Calculated properties

At the HISS level, the orthorhombic BiO<sub>8</sub>SbSc<sub>2</sub> (100) surface [Cmmm] (slab thickness = 10.0 Å) (remark: doubtful: the run may have ended in a false, metastable or unconverged electronic or spin state) shows a workfunction of 8.24 eV.

At the r2SCAN level, the tetragonal CS<sub>3</sub>Sc<sub>4</sub> (100) surface [I4/mmm] (slab thickness = 5.0 Å) shows a workfunction of 2.93 eV.

At the HSEsol level, the orthorhombic CoSi<sub>2</sub>Zr<sub>3</sub> (001) surface [Pnma] (slab thickness = 10.3 Å) shows a workfunction of 4.11 eV.

At the AM05 level, the tetragonal Ru<sub>5</sub>TaTi<sub>4</sub> (110) surface [P4/mmm] (slab thickness = 6.5 Å) shows a workfunction of 4.19 eV.

At the OFR2 level, the tetragonal AlCo<sub>2</sub>Ta<sub>2</sub> (100) surface [P4/mbm] (slab thickness = 13.6 Å) shows a workfunction of 4.15 eV.

According to HSE06, the tetragonal MgNbTi<sub>2</sub> (110) surface [P4/mmm] (slab thickness = 7.0 Å) has a workfunction of 4.21 eV.

According to vdW-DF-cx, a nanosheet of rhombohedral Se<sub>4</sub>Sn<sub>3</sub> [R-3m] (2-layer-thick film) has a workfunction of 5.14 eV.

At the r²SCAN+SOC level, the rhombohedral Cu<sub>6</sub>Pt (10-11) surface [R-3] (slab thickness = 12.9 Å) shows a workfunction of 4.43 eV.

According to PBEsol, the trigonal AuInSb (11-20) surface [P3m1] (slab thickness = 12.2 Å) has a workfunction of 4.48 eV.

According to PBEsol, the rhombohedral Al<sub>4</sub>NiPt<sub>2</sub> (10-10) surface [R-3m] (slab thickness = 6.0 Å) has a workfunction of 4.34 eV.

At the HSEsol level, the tetragonal IrRu<sub>2</sub>Si<sub>3</sub> (110) surface [P4/mmm] (slab thickness = 4.2 Å) shows a workfunction of 5.06 eV.

According to HSE06, the tetragonal GeSc<sub>5</sub>Te<sub>4</sub> (100) surface [I4/m] (slab thickness = 4.6 Å) has a workfunction of 3.49 eV.

According to PBEsol, the cubic BPd<sub>6</sub>Zn<sub>2</sub> (111) surface [Fm-3m] (slab thickness = 18.3 Å) has a workfunction of 4.92 eV.

According to r²SCAN+D3(BJ)-ATM, a nanosheet of orthorhombic TaTe<sub>5</sub> [Cmcm] (1-layer) has a workfunction of 4.12 eV.

According to PBEsol, the monoclinic Ga<sub>3</sub>Hf<sub>3</sub>Zn (001) surface [C2/m] (slab thickness = 12.3 Å) has a workfunction of 4.25 eV.

According to HSE06, the tetragonal Ba<sub>2</sub>PSb<sub>2</sub>Sc<sub>2</sub> (100) surface [I4/mmm] (slab thickness = 9.8 Å) has a workfunction of 2.46 eV.

At the r2SCAN level, a (100)-oriented film of InPd<sub>2</sub>SnSr (approximately 9 Å thick, indexed in the ordered unit cell, with Pb on the outermost Sn sites) shows a workfunction of 3.70 eV.

At the HSE06 level, the tetragonal IrSi<sub>2</sub>Ti<sub>2</sub> (100) surface [P4/mbm] (slab thickness = 6.1 Å) shows a workfunction of 4.36 eV.

According to r²SCAN+SOC, the orthorhombic Mo<sub>2</sub>PtTi<sub>3</sub> (010) surface [Cmmm] (slab thickness = 13.2 Å) has a workfunction of 4.31 eV.

According to r2SCAN, the (110) surface of Sr8Ca [I4/mmm] (17.6 Å film) has a workfunction of 2.56 eV.

At the optB88-vdW level, the tetragonal AuCa<sub>4</sub>Zn (101) surface [P4/mmm] (slab thickness = 10.5 Å) shows a workfunction of 2.78 eV.

At the PBEsol level, the tetragonal AgCoTi<sub>4</sub> (101) surface [P4/mmm] (slab thickness = 11.3 Å) shows a workfunction of 3.30 eV.

At the HSE06 level, the hexagonal Cu<sub>3</sub>Ga<sub>2</sub>Mg (10-10) surface [P6<sub>3</sub>/mmc] (slab thickness = 3.6 Å) shows a workfunction of 4.28 eV.

At the PBEsol level, the tetragonal Ba<sub>2</sub>MnO<sub>4</sub> (001) surface [I4/mmm] (slab thickness = 13.1 Å) (remark: not the ground state) shows a workfunction of 2.51 eV.

At the PBEsol level, the monoclinic As<sub>2</sub>CoRh (010) surface [P2<sub>1</sub>/m] (slab thickness = 3.5 Å) shows a workfunction of 4.96 eV.

At the HSE06 level, a (110)-oriented film of MoTa<sub>4</sub>V (≈9 Å thick, V → Nb substitution at the outermost V sites) shows a workfunction of 4.92 eV.

At the r2SCAN level, a (010)-oriented film of TaW<sub>3</sub> (slab thickness ca. 9 Å, Miller indices {110} in the underlying cubic lattice, Nb substitution at the outermost Ta positions) shows a workfunction of 4.65 eV.

At the HSE06 level, the tetragonal Ni<sub>2</sub>PdSc<sub>3</sub> (110) surface [P4/mmm] (slab thickness = 9.0 Å) shows a workfunction of 3.52 eV.

According to PBEsol, the tetragonal HfSe (100) surface [I4<sub>1</sub>md] (slab thickness = 8.8 Å) has a workfunction of 4.17 eV.

At the r2SCAN level, a neutral N vacancy defect (Vac<sub>N</sub>) in a sheet of INU (24 atoms per supercell) (remark: doubtful) shows a workfunction of 4.30 eV.

At the LDA level, a nanosheet of rhombohedral Bi<sub>2</sub>InSe<sub>4</sub> [R-3m] (1-layer) shows a workfunction of 4.99 eV.

At the r²SCAN+rVV10 level, the (100) surface of Nb6NiCu [I4/mmm] (6.9 Å film) shows a workfunction of 4.51 eV.